Calculations on a neutral oxygen interstitial (Oᵢ) in AlSc₅N₆ in Pmmm (48-atom cell, from the pure elements) with mBEEF (remark: doubtful: it includes the strain energy of another functional's geometry) yield an energy of formation of -0.19 eV.